Relaxed structures from a DFT study of Mg on Si's site at the Si core of the basal 30° Shockley partial in SiC (P63mc)

They can include metastable forms and reference structures, such as a clean host or a free molecule. Learned potentials proposed many of the starting structures, and made any amorphous part.

The defect in the dipole's cell (C448MgSi447, charge -1, net moment 1 μB), relaxed in r2SCAN:
896
Lattice="19.1785 -20.1684 -0.681 18.2296 20.1684 0.7312 0 0 12.3107" pbc="T T T"
C 20.7 -0.313 0.023
Si 11.868 0.265 0.049
Si 17.144 0.311 0.038
Si 20.815 -2.201 0.142
C 15.393 -0.33 0.092
C 17.274 -17.956 0.184
Si 20.836 -17.333 0.19
C 20.889 -15.442 0.244
C 20.894 -5.356 0.247
Si 19.104 -4.729 0.233
C 19.047 -2.835 0.164
C 24.412 -2.835 0.2
Si 15.49 -2.219 0.197
Si 26.186 -2.131 0.208
C 15.555 -15.433 0.279
Si 19.114 -14.809 0.254
C 19.142 -12.913 0.287
C 24.502 -12.928 0.312
Si 15.585 -12.288 0.321
Si 20.926 -12.29 0.289
C 15.593 -10.402 0.324
C 20.932 -10.399 0.302
Si 17.369 -9.772 0.301
Si 22.714 -9.764 0.324
C 17.362 -7.879 0.286
C 22.705 -7.865 0.319
Si 15.583 -7.26 0.3
Si 20.918 -7.245 0.286
C 15.561 -5.375 0.274
Si 13.781 -4.756 0.313
Si 24.463 -4.708 0.286
C 13.741 -2.862 0.278
Si 10.249 -2.318 0.338
C 13.808 -12.901 0.362
C 10.258 -10.388 0.428
C 26.288 -10.406 0.384
Si 12.037 -9.774 0.375
C 12.033 -7.891 0.357
Si 10.253 -7.285 0.418
Si 26.284 -7.212 0.393
C 10.249 -5.413 0.422
C 26.276 -5.306 0.361
Si 28.071 -9.769 0.45
C 28.066 -7.86 0.476
Si 8.479 -4.785 0.496
Si 29.892 -4.705 0.545
C 8.486 -2.906 0.535
C 31.674 -5.355 0.593
C 29.942 -2.824 0.611
Si 4.998 -2.222 0.648
Si 8.667 0.248 0.591
C 3.221 -2.844 0.662
Si 31.748 -2.186 0.684
C 5.075 -0.327 0.746
C 31.9 -0.295 0.838
Si 3.326 0.312 0.773
Si 30.144 0.335 0.842
Si 35.425 0.321 0.83
C 3.427 2.203 0.87
Si 7.051 2.787 0.936
C 8.848 2.115 0.989
C 30.211 2.239 1.008
Si 33.741 2.844 0.951
C 7.091 4.684 0.994
Si 5.304 5.338 0.962
Si 7.112 7.86 1.04
Si 28.476 2.961 1.112
Si 10.699 5.297 1.122
Si 32.017 5.374 1.063
C 10.69 7.211 1.124
C 28.498 4.835 1.176
Si 26.714 5.419 1.241
C 26.71 7.302 1.236
Si 12.473 7.853 1.206
Si 28.489 7.904 1.174
C 12.465 9.752 1.215
Si 24.927 10.399 1.229
C 24.928 12.282 1.224
Si 12.472 12.922 1.245
C 24.995 2.254 1.324
C 12.498 4.683 1.26
C 23.179 4.756 1.329
Si 16.078 5.349 1.331
Si 21.405 5.372 1.349
C 16.052 7.246 1.285
C 21.382 7.266 1.313
Si 17.829 7.876 1.306
Si 23.153 7.899 1.287
C 17.818 9.765 1.293
C 23.149 9.779 1.268
Si 14.249 10.39 1.261
Si 19.597 10.399 1.293
C 14.254 12.289 1.28
C 19.604 12.293 1.299
Si 17.827 12.915 1.307
Si 23.159 12.908 1.27
C 17.853 14.805 1.336
C 23.174 14.792 1.3
Si 16.08 15.439 1.334
Si 21.41 15.431 1.335
C 14.34 2.19 1.427
C 19.704 2.216 1.437
Si 12.525 2.786 1.356
Si 17.919 2.837 1.433
Si 23.228 2.863 1.38
C 17.865 4.726 1.363
C 16.134 17.334 1.394
Si 17.922 17.964 1.412
Si 19.804 0.319 1.546
Si 25.072 0.345 1.453
C 18.008 19.859 1.49
C 18.055 -0.322 1.582
C 23.322 -0.297 1.562
Si 14.452 0.298 1.605
C 19.934 -17.959 1.714
Si 18.168 -17.328 1.731
C 16.391 -2.846 1.736
C 21.721 -2.826 1.705
Si 18.148 -2.21 1.692
Si 23.495 -2.182 1.698
C 12.662 -0.351 1.697
C 18.218 -15.438 1.787
Si 16.447 -14.805 1.817
Si 21.793 -14.815 1.793
C 21.82 -12.917 1.826
Si 18.252 -12.29 1.831
Si 23.607 -12.294 1.849
C 18.26 -10.401 1.839
Si 20.039 -9.768 1.838
C 14.695 -7.879 1.847
C 20.03 -7.873 1.827
Si 18.248 -7.253 1.818
C 18.224 -5.365 1.784
C 23.575 -5.347 1.828
Si 16.441 -4.739 1.795
Si 21.78 -4.72 1.781
C 27.19 -2.733 1.828
Si 12.828 -2.234 1.809
C 16.473 -12.911 1.85
Si 12.925 -12.273 1.912
C 12.929 -10.394 1.905
C 23.61 -10.399 1.869
Si 14.703 -9.77 1.866
Si 25.394 -9.761 1.914
C 25.386 -7.852 1.922
Si 12.913 -7.266 1.884
Si 23.595 -7.235 1.865
C 12.894 -5.378 1.868
Si 11.114 -4.758 1.944
Si 27.182 -4.656 1.907
Si 9.364 -9.774 1.975
C 9.362 -7.897 1.962
Si 7.589 -7.276 2.022
Si 28.962 -7.226 2.033
C 7.598 -5.4 2.045
C 11.066 -2.831 1.952
C 28.969 -5.326 2.051
Si 5.838 -4.75 2.104
Si 7.665 -2.259 2.116
Si 29.027 -2.163 2.122
Si 32.58 -4.72 2.154
C 5.877 -2.856 2.162
C 32.635 -2.826 2.22
Si 2.348 -2.208 2.212
C 7.828 -0.367 2.194
Si 34.431 -2.2 2.26
C 2.423 -0.314 2.289
Si 0.67 0.319 2.31
Si 6.027 0.287 2.275
C 29.218 -0.281 2.385
C 34.53 -0.305 2.36
Si 32.768 0.331 2.387
Si 27.571 0.552 2.45
C 6.127 2.174 2.442
Si 4.345 2.82 2.426
C 32.85 2.222 2.486
Si 31.09 2.859 2.545
C 4.396 4.713 2.484
Si 9.782 2.727 2.62
C 9.792 4.645 2.625
C 31.129 4.752 2.609
Si 8.001 5.309 2.558
C 8.008 7.22 2.584
C 27.607 2.371 2.702
Si 29.372 5.422 2.693
C 29.381 7.303 2.707
Si 9.793 7.849 2.652
C 9.787 9.753 2.679
Si 11.569 10.393 2.745
Si 25.84 2.92 2.828
C 25.825 4.795 2.804
Si 13.396 5.329 2.801
Si 24.054 5.397 2.849
C 13.375 7.23 2.761
C 24.043 7.285 2.824
Si 15.155 7.866 2.812
Si 20.494 7.884 2.849
Si 25.819 7.903 2.779
C 15.144 9.759 2.807
C 20.486 9.771 2.831
C 25.815 9.779 2.76
Si 16.926 10.394 2.829
Si 22.262 10.403 2.811
C 11.568 12.298 2.77
C 16.932 12.291 2.841
C 22.267 12.292 2.812
Si 15.152 12.916 2.828
Si 20.495 12.915 2.839
C 11.607 2.136 2.898
C 22.352 2.231 2.943
C 15.191 4.713 2.87
C 20.525 4.737 2.9
Si 18.746 5.361 2.895
C 18.72 7.256 2.853
C 15.178 14.807 2.858
C 20.517 14.802 2.868
Si 18.749 15.436 2.884
C 18.797 17.33 2.94
C 26.02 -0.265 3.048
C 17.036 2.206 2.982
Si 15.24 2.824 2.954
Si 20.577 2.847 2.962
C 15.402 -0.334 3.136
C 20.687 -0.312 3.11
Si 17.149 0.31 3.096
Si 22.435 0.333 3.066
C 19.045 -2.835 3.246
Si 20.81 -2.199 3.222
C 17.274 -17.955 3.26
Si 20.838 -17.333 3.265
C 20.89 -15.442 3.322
Si 19.115 -14.809 3.331
C 15.562 -5.375 3.348
C 20.892 -5.356 3.327
Si 19.103 -4.729 3.313
C 13.741 -2.866 3.335
C 24.436 -2.796 3.274
Si 15.491 -2.222 3.262
Si 26.225 -2.129 3.297
Si 11.792 0.255 3.297
C 15.557 -15.432 3.355
C 13.81 -12.901 3.438
C 19.143 -12.913 3.365
C 24.5 -12.925 3.39
Si 15.586 -12.288 3.397
Si 20.926 -12.29 3.366
C 15.594 -10.402 3.398
C 20.932 -10.4 3.38
Si 17.37 -9.772 3.378
Si 22.713 -9.765 3.402
C 12.033 -7.891 3.434
C 17.362 -7.879 3.362
C 22.703 -7.867 3.4
Si 15.583 -7.261 3.377
Si 20.917 -7.245 3.365
C 26.277 -5.305 3.44
Si 13.783 -4.758 3.386
Si 24.473 -4.694 3.361
C 10.256 -10.386 3.506
C 26.288 -10.406 3.462
Si 12.037 -9.774 3.451
Si 28.07 -9.769 3.528
Si 10.253 -7.286 3.486
Si 26.283 -7.213 3.471
C 10.248 -5.415 3.492
C 28.065 -7.86 3.554
Si 8.476 -4.79 3.584
Si 29.887 -4.695 3.618
C 8.474 -2.917 3.646
Si 10.229 -2.316 3.598
C 31.669 -5.349 3.669
C 3.222 -2.844 3.734
C 29.926 -2.795 3.679
Si 5 -2.221 3.717
Si 31.741 -2.185 3.759
C 5.085 -0.327 3.789
Si 3.332 0.312 3.83
Si 8.594 0.262 3.841
C 31.844 -0.29 3.908
Si 35.427 0.322 3.905
C 3.431 2.202 3.944
Si 30.079 0.36 3.965
Si 7.037 2.803 4.021
Si 33.741 2.847 4.026
Si 5.3 5.343 4.04
C 8.813 2.138 4.085
C 30.2 2.244 4.092
C 7.083 4.694 4.074
Si 32.02 5.375 4.139
Si 7.111 7.86 4.117
C 10.218 -0.507 4.16
Si 28.47 2.931 4.225
C 28.487 4.807 4.244
Si 10.7 5.297 4.197
C 10.691 7.211 4.2
C 12.503 4.688 4.331
Si 26.712 5.415 4.322
C 26.711 7.297 4.312
Si 12.473 7.853 4.283
Si 28.489 7.908 4.251
C 12.465 9.752 4.293
C 23.15 9.778 4.345
Si 14.248 10.391 4.339
Si 24.927 10.4 4.306
C 24.929 12.283 4.3
Si 12.47 12.925 4.323
Si 23.159 12.909 4.345
C 24.992 2.26 4.405
Si 12.538 2.796 4.428
C 17.863 4.725 4.442
C 23.181 4.755 4.407
Si 16.077 5.348 4.409
Si 21.405 5.373 4.425
C 16.052 7.245 4.363
C 21.384 7.266 4.39
Si 17.828 7.876 4.384
Si 23.155 7.896 4.365
C 17.818 9.765 4.371
Si 19.597 10.399 4.371
C 14.252 12.291 4.357
C 19.603 12.292 4.377
Si 17.827 12.915 4.385
C 17.853 14.804 4.414
C 23.175 14.793 4.373
Si 16.081 15.439 4.411
Si 21.41 15.431 4.41
Si 25.093 0.366 4.537
C 14.356 2.191 4.498
C 19.701 2.216 4.517
Si 17.915 2.835 4.512
Si 23.222 2.865 4.458
C 16.136 17.333 4.47
Si 17.924 17.964 4.489
C 23.348 -0.292 4.612
Si 19.793 0.32 4.628
C 18.009 19.859 4.568
C 18.036 -0.32 4.665
Si 14.536 0.297 4.667
C 19.938 -17.959 4.79
Si 18.171 -17.328 4.807
C 16.38 -2.842 4.815
C 21.727 -2.822 4.78
Si 18.141 -2.209 4.771
Si 23.501 -2.176 4.774
C 12.846 -0.366 4.753
C 18.22 -15.438 4.864
Si 16.449 -14.803 4.894
Si 21.79 -14.811 4.872
C 16.474 -12.909 4.928
C 21.818 -12.914 4.904
Si 18.253 -12.289 4.909
Si 23.606 -12.294 4.928
C 18.26 -10.401 4.916
C 23.61 -10.398 4.948
Si 14.708 -9.776 4.943
Si 20.039 -9.768 4.916
C 14.706 -7.892 4.925
C 20.028 -7.873 4.905
Si 18.246 -7.252 4.896
Si 23.596 -7.231 4.941
C 12.927 -5.418 4.946
C 18.22 -5.364 4.862
C 23.579 -5.338 4.901
Si 16.435 -4.737 4.874
Si 21.781 -4.717 4.858
C 27.192 -2.736 4.91
Si 12.873 -2.261 4.883
Si 12.926 -12.273 4.987
C 12.929 -10.394 4.982
Si 25.393 -9.76 4.992
C 9.364 -7.888 5.04
C 25.386 -7.85 5
Si 12.93 -7.286 4.961
Si 11.154 -4.837 5.019
Si 27.184 -4.659 4.987
C 11.167 -3.008 5.021
Si 9.365 -9.769 5.053
Si 7.588 -7.277 5.101
Si 28.963 -7.224 5.11
C 7.59 -5.404 5.125
C 28.971 -5.322 5.126
Si 5.829 -4.756 5.183
Si 32.58 -4.721 5.229
C 5.844 -2.869 5.241
Si 7.602 -2.251 5.198
Si 29.018 -2.146 5.214
C 32.636 -2.826 5.29
Si 2.356 -2.209 5.289
Si 34.433 -2.2 5.332
C 7.615 -0.358 5.295
C 2.444 -0.313 5.364
C 34.527 -0.305 5.425
Si 0.681 0.318 5.385
Si 5.93 0.303 5.366
Si 32.768 0.333 5.448
C 29.156 -0.259 5.491
C 6.102 2.188 5.523
Si 4.335 2.832 5.506
C 32.85 2.223 5.558
Si 31.095 2.864 5.626
C 4.389 4.72 5.563
Si 8.003 5.31 5.635
Si 9.8 2.74 5.687
C 9.797 4.652 5.702
C 31.13 4.755 5.683
C 8.009 7.221 5.662
Si 9.793 7.849 5.73
C 27.591 2.374 5.78
Si 29.373 5.422 5.761
C 13.374 7.228 5.84
C 29.38 7.3 5.777
C 9.787 9.753 5.757
C 25.816 9.781 5.837
Si 11.569 10.393 5.822
C 11.569 12.299 5.847
C 10.244 -0.515 5.9
Si 25.836 2.927 5.911
C 25.823 4.799 5.884
Si 13.394 5.326 5.882
Si 24.053 5.399 5.929
C 18.722 7.255 5.93
C 24.043 7.285 5.902
Si 15.154 7.865 5.89
Si 20.495 7.884 5.927
Si 25.82 7.903 5.857
C 15.143 9.758 5.884
C 20.486 9.771 5.909
Si 16.925 10.394 5.907
Si 22.263 10.402 5.889
C 16.932 12.291 5.919
C 22.269 12.292 5.889
Si 15.152 12.916 5.906
Si 20.496 12.915 5.916
C 15.178 14.807 5.934
C 20.519 14.803 5.945
C 11.638 2.154 5.958
C 22.358 2.23 6.022
Si 15.236 2.823 6.035
Si 20.579 2.846 6.04
C 15.189 4.713 5.951
C 20.528 4.736 5.977
Si 18.747 5.36 5.972
Si 18.751 15.437 5.962
C 18.802 17.331 6.017
C 25.943 -0.284 6.08
Si 22.455 0.335 6.136
Si 27.588 0.554 6.147
C 17.033 2.206 6.064
C 15.392 -0.33 6.247
C 20.702 -0.311 6.181
Si 11.868 0.265 6.204
Si 17.142 0.311 6.194
C 17.276 -17.955 6.334
Si 20.837 -17.332 6.345
C 19.048 -2.834 6.321
Si 20.816 -2.199 6.299
C 15.558 -15.43 6.43
C 20.889 -15.442 6.4
Si 19.115 -14.808 6.409
C 19.143 -12.913 6.443
Si 20.926 -12.29 6.445
C 17.362 -7.879 6.441
Si 20.918 -7.244 6.442
C 15.561 -5.375 6.429
C 20.894 -5.354 6.403
Si 19.104 -4.728 6.389
Si 24.471 -4.696 6.441
C 13.74 -2.862 6.433
C 24.428 -2.801 6.353
Si 15.49 -2.219 6.353
Si 26.207 -2.138 6.369
C 13.81 -12.899 6.514
C 24.502 -12.928 6.468
Si 15.587 -12.287 6.476
C 15.594 -10.402 6.479
C 20.932 -10.399 6.458
C 26.288 -10.405 6.54
Si 12.037 -9.773 6.53
Si 17.37 -9.771 6.457
Si 22.714 -9.763 6.48
C 12.033 -7.89 6.512
C 22.705 -7.863 6.476
Si 15.582 -7.26 6.455
Si 26.283 -7.211 6.55
C 26.278 -5.302 6.519
Si 13.781 -4.755 6.468
Si 10.249 -2.318 6.493
C 10.257 -10.386 6.581
Si 28.07 -9.768 6.605
C 28.066 -7.858 6.63
Si 10.253 -7.285 6.573
C 10.249 -5.412 6.577
C 31.673 -5.351 6.746
Si 8.479 -4.785 6.651
Si 29.893 -4.698 6.694
C 8.486 -2.906 6.69
C 29.941 -2.802 6.747
Si 8.667 0.248 6.747
C 3.221 -2.844 6.818
Si 4.998 -2.221 6.804
Si 31.755 -2.19 6.833
C 5.076 -0.327 6.902
Si 3.327 0.312 6.928
C 31.889 -0.295 6.97
Si 30.149 0.346 7.043
Si 35.43 0.323 6.975
C 3.427 2.203 7.025
C 8.848 2.115 7.144
Si 7.051 2.787 7.092
Si 33.743 2.849 7.101
C 7.091 4.684 7.15
Si 5.304 5.338 7.117
C 30.208 2.246 7.167
Si 32.021 5.377 7.216
Si 7.112 7.86 7.195
Si 28.483 2.973 7.299
C 28.495 4.832 7.316
Si 10.699 5.297 7.278
C 10.69 7.211 7.279
Si 28.49 7.908 7.326
C 12.498 4.684 7.415
Si 26.713 5.418 7.403
C 16.052 7.246 7.44
C 26.71 7.299 7.39
Si 12.473 7.853 7.361
Si 23.156 7.895 7.444
C 12.465 9.753 7.37
C 17.818 9.765 7.448
C 23.15 9.777 7.423
Si 14.249 10.39 7.416
Si 19.597 10.399 7.448
Si 24.927 10.399 7.384
C 14.253 12.29 7.435
C 24.928 12.282 7.379
Si 12.471 12.924 7.401
Si 23.159 12.909 7.425
C 25 2.253 7.487
Si 12.524 2.786 7.512
Si 23.226 2.863 7.541
C 17.865 4.726 7.518
C 23.183 4.753 7.486
Si 16.078 5.35 7.486
Si 21.407 5.371 7.504
C 21.384 7.265 7.468
Si 17.829 7.876 7.462
C 19.604 12.293 7.454
Si 17.828 12.915 7.462
C 17.854 14.805 7.491
C 23.174 14.792 7.455
Si 16.081 15.439 7.488
Si 21.41 15.431 7.49
C 16.136 17.334 7.544
Si 25.08 0.355 7.631
C 14.34 2.19 7.582
C 19.703 2.216 7.593
Si 17.918 2.837 7.589
Si 17.924 17.964 7.564
C 18.012 19.86 7.638
C 18.054 -0.321 7.737
C 23.344 -0.296 7.704
Si 19.802 0.32 7.702
Si 18.148 -2.21 7.847
Si 14.451 0.298 7.76
C 19.934 -17.959 7.868
Si 18.168 -17.329 7.885
C 18.218 -15.439 7.942
Si 21.793 -14.815 7.949
C 18.223 -5.365 7.939
Si 21.781 -4.717 7.937
C 16.391 -2.846 7.891
C 21.728 -2.822 7.86
Si 23.503 -2.181 7.861
C 12.661 -0.351 7.852
Si 16.447 -14.805 7.972
C 16.473 -12.911 8.006
C 21.82 -12.917 7.981
Si 18.252 -12.29 7.987
Si 23.607 -12.294 8.004
C 18.26 -10.401 7.994
C 23.61 -10.398 8.024
Si 14.704 -9.769 8.021
Si 20.039 -9.768 7.994
C 14.695 -7.879 8.003
C 20.029 -7.873 7.982
Si 12.913 -7.266 8.039
Si 18.247 -7.252 7.974
Si 23.597 -7.23 8.02
C 12.894 -5.378 8.024
C 23.58 -5.336 7.981
Si 16.44 -4.739 7.951
C 27.208 -2.721 7.982
Si 12.827 -2.234 7.965
Si 12.927 -12.271 8.065
C 12.93 -10.393 8.06
Si 9.365 -9.774 8.13
Si 25.394 -9.76 8.07
C 9.362 -7.897 8.117
C 25.387 -7.85 8.077
Si 11.113 -4.758 8.1
Si 27.19 -4.653 8.065
C 11.066 -2.831 8.107
Si 7.589 -7.276 8.178
Si 28.964 -7.225 8.186
C 7.598 -5.4 8.2
C 28.975 -5.324 8.201
Si 5.838 -4.75 8.259
Si 32.582 -4.722 8.308
C 5.876 -2.856 8.317
Si 7.665 -2.259 8.272
Si 29.061 -2.161 8.294
C 32.641 -2.827 8.368
Si 2.348 -2.208 8.367
Si 34.437 -2.199 8.41
C 7.827 -0.367 8.35
C 2.423 -0.314 8.444
Si 6.026 0.287 8.431
C 34.547 -0.305 8.498
Si 0.669 0.319 8.464
Si 32.793 0.334 8.526
Si 27.656 0.552 8.517
C 29.3 -0.296 8.586
C 6.127 2.174 8.598
C 32.858 2.225 8.632
Si 4.345 2.82 8.582
C 4.396 4.713 8.64
Si 31.1 2.865 8.71
Si 8.001 5.309 8.713
C 8.008 7.221 8.739
Si 9.782 2.727 8.775
C 9.792 4.645 8.781
C 31.133 4.758 8.758
Si 29.378 5.432 8.842
Si 9.793 7.85 8.808
C 9.787 9.754 8.834
C 27.631 2.376 8.865
C 13.376 7.23 8.916
C 29.383 7.309 8.852
Si 25.82 7.903 8.936
C 25.815 9.779 8.915
Si 11.569 10.393 8.9
C 11.57 12.298 8.925
Si 25.858 2.911 9
C 15.191 4.713 9.026
C 25.831 4.79 8.962
Si 13.396 5.329 8.956
Si 18.747 5.36 9.05
Si 24.058 5.394 9.009
C 18.721 7.255 9.008
C 24.044 7.283 8.98
Si 15.155 7.866 8.967
Si 20.494 7.884 9.004
C 15.144 9.758 8.962
C 20.486 9.771 8.986
Si 16.926 10.394 8.984
Si 22.262 10.403 8.966
C 16.933 12.291 8.996
C 22.267 12.292 8.966
Si 15.153 12.916 8.984
Si 20.495 12.915 8.994
C 15.18 14.807 9.012
C 20.517 14.802 9.023
Si 18.749 15.436 9.039
C 11.607 2.136 9.054
C 17.036 2.206 9.137
C 22.354 2.231 9.098
Si 15.24 2.824 9.11
Si 20.578 2.847 9.117
C 20.526 4.737 9.055
C 18.796 17.33 9.095
C 26.071 -0.242 9.193
Si 22.44 0.335 9.219
C 15.401 -0.334 9.291
C 20.691 -0.312 9.257
Si 17.148 0.31 9.251
C 17.275 -17.956 9.414
Si 20.837 -17.333 9.421
C 19.046 -2.834 9.4
C 24.449 -2.787 9.431
Si 15.491 -2.222 9.417
Si 20.813 -2.199 9.378
C 15.556 -15.432 9.51
C 20.89 -15.443 9.477
Si 19.114 -14.81 9.487
C 19.142 -12.914 9.52
C 24.5 -12.925 9.545
Si 20.926 -12.29 9.522
C 20.932 -10.4 9.535
Si 17.369 -9.772 9.534
C 17.362 -7.879 9.517
Si 15.583 -7.26 9.532
Si 20.918 -7.245 9.52
C 15.562 -5.375 9.504
C 20.893 -5.355 9.481
Si 13.783 -4.758 9.541
Si 19.103 -4.729 9.467
Si 24.479 -4.688 9.519
C 13.741 -2.866 9.49
Si 26.246 -2.118 9.46
Si 11.792 0.255 9.453
C 13.808 -12.9 9.593
Si 15.585 -12.288 9.553
C 15.594 -10.402 9.554
C 26.288 -10.406 9.617
Si 12.037 -9.774 9.606
Si 22.713 -9.765 9.556
C 12.034 -7.891 9.589
C 22.703 -7.867 9.552
Si 10.253 -7.287 9.641
Si 26.285 -7.209 9.626
C 10.248 -5.415 9.648
C 26.282 -5.301 9.595
C 10.258 -10.386 9.66
Si 28.071 -9.768 9.683
C 28.067 -7.858 9.708
Si 8.476 -4.791 9.74
C 31.677 -5.357 9.824
Si 29.897 -4.707 9.772
C 8.474 -2.917 9.801
C 29.952 -2.827 9.825
Si 10.229 -2.317 9.754
C 3.221 -2.844 9.889
Si 5 -2.221 9.873
Si 31.759 -2.182 9.913
C 5.084 -0.327 9.945
C 31.927 -0.291 10.038
Si 3.33 0.312 9.986
Si 8.594 0.262 9.996
Si 30.171 0.337 10.129
Si 35.429 0.321 10.06
C 3.429 2.202 10.099
C 8.813 2.138 10.241
C 30.224 2.245 10.245
Si 7.037 2.803 10.177
Si 33.742 2.845 10.182
C 7.083 4.694 10.229
Si 5.3 5.343 10.196
C 10.218 -0.507 10.316
Si 32.019 5.376 10.295
Si 7.112 7.86 10.273
Si 28.487 2.952 10.396
C 28.503 4.834 10.38
Si 10.7 5.297 10.352
C 10.691 7.211 10.355
Si 12.473 7.852 10.439
Si 28.49 7.906 10.405
C 12.465 9.752 10.448
C 12.503 4.688 10.486
Si 26.719 5.416 10.483
C 16.052 7.245 10.518
C 21.383 7.266 10.545
C 26.711 7.3 10.467
Si 17.828 7.876 10.539
Si 23.154 7.898 10.52
C 17.818 9.765 10.526
C 23.149 9.779 10.499
Si 14.249 10.389 10.494
Si 19.597 10.399 10.526
Si 24.927 10.4 10.461
C 14.255 12.288 10.513
C 19.604 12.293 10.532
C 24.929 12.283 10.455
Si 12.474 12.922 10.479
Si 17.828 12.915 10.54
Si 23.159 12.909 10.5
C 23.174 14.793 10.528
C 24.996 2.258 10.562
Si 12.538 2.796 10.583
Si 23.23 2.864 10.617
C 17.863 4.725 10.596
C 23.18 4.756 10.562
Si 16.077 5.348 10.564
Si 21.406 5.372 10.581
C 17.853 14.805 10.57
Si 16.08 15.439 10.567
Si 21.41 15.431 10.565
C 16.135 17.334 10.625
Si 17.923 17.964 10.645
Si 25.1 0.356 10.721
C 14.357 2.191 10.654
C 19.701 2.215 10.671
Si 17.916 2.835 10.667
C 18.01 19.859 10.723
C 18.038 -0.32 10.818
C 23.34 -0.291 10.754
Si 14.536 0.297 10.822
Si 19.796 0.319 10.78
C 19.937 -17.96 10.947
C 21.728 -2.823 10.932
Si 18.142 -2.209 10.925
Si 23.506 -2.176 10.937
C 12.847 -0.366 10.909
Si 18.169 -17.33 10.964
C 18.218 -15.44 11.02
Si 21.79 -14.812 11.027
C 18.22 -5.364 11.017
Si 16.436 -4.737 11.029
Si 21.783 -4.718 11.012
C 16.38 -2.842 10.97
Si 12.873 -2.261 11.039
Si 16.446 -14.806 11.05
C 16.472 -12.911 11.084
C 21.818 -12.915 11.059
Si 12.925 -12.274 11.144
Si 18.252 -12.29 11.064
Si 23.606 -12.294 11.083
C 12.93 -10.394 11.138
C 18.26 -10.402 11.072
C 23.61 -10.399 11.102
Si 14.708 -9.776 11.099
Si 20.038 -9.769 11.071
Si 25.394 -9.76 11.147
C 14.706 -7.892 11.08
C 20.029 -7.873 11.06
Si 12.93 -7.286 11.117
Si 18.246 -7.252 11.051
Si 23.596 -7.234 11.093
C 12.927 -5.418 11.101
C 23.578 -5.345 11.051
Si 27.189 -4.649 11.144
C 27.208 -2.727 11.067
Si 9.366 -9.771 11.209
C 9.365 -7.889 11.196
C 25.387 -7.851 11.153
Si 11.154 -4.838 11.174
C 11.167 -3.008 11.176
Si 7.588 -7.278 11.257
Si 28.964 -7.224 11.265
C 7.59 -5.405 11.281
C 28.974 -5.326 11.282
Si 5.828 -4.756 11.338
Si 32.58 -4.722 11.387
C 5.844 -2.869 11.396
Si 7.602 -2.251 11.354
Si 2.355 -2.209 11.445
Si 29.077 -2.146 11.362
C 32.637 -2.827 11.45
Si 34.433 -2.2 11.491
C 7.615 -0.358 11.45
C 2.441 -0.313 11.521
Si 0.678 0.317 11.543
Si 5.929 0.303 11.522
C 29.406 -0.36 11.598
C 34.54 -0.306 11.587
Si 32.783 0.327 11.611
C 6.102 2.188 11.678
C 32.857 2.221 11.717
Si 4.334 2.832 11.662
C 4.389 4.72 11.718
Si 9.8 2.74 11.843
Si 31.099 2.862 11.781
C 31.131 4.755 11.84
Si 8.003 5.31 11.79
C 8.009 7.221 11.817
Mg 27.614 0.484 11.926
C 27.609 2.509 11.92
C 9.797 4.652 11.857
Si 29.371 5.421 11.919
C 29.38 7.302 11.934
Si 9.793 7.849 11.885
C 9.787 9.753 11.912
C 25.809 4.817 12.039
Si 13.394 5.326 12.037
C 13.374 7.228 11.995
Si 15.154 7.865 12.045
Si 25.818 7.903 12.012
C 15.144 9.757 12.04
C 25.816 9.782 11.993
Si 11.569 10.392 11.978
Si 22.263 10.403 12.044
C 11.57 12.297 12.003
C 22.269 12.293 12.044
C 10.244 -0.515 12.056
C 11.638 2.154 12.113
Si 25.868 2.933 12.061
C 15.189 4.713 12.107
C 20.527 4.736 12.132
Si 18.747 5.36 12.127
Si 24.051 5.407 12.085
C 18.721 7.255 12.085
C 24.037 7.293 12.058
Si 20.495 7.884 12.082
C 20.486 9.771 12.064
Si 16.926 10.394 12.062
C 16.932 12.291 12.074
Si 15.153 12.916 12.061
Si 20.496 12.916 12.071
C 15.179 14.807 12.091
C 20.518 14.803 12.101
Si 18.75 15.437 12.118
C 17.034 2.206 12.219
C 22.356 2.229 12.175
Si 15.236 2.823 12.19
Si 20.58 2.846 12.194
C 18.8 17.331 12.174
C 25.817 -0.355 12.273
Si 22.455 0.331 12.292
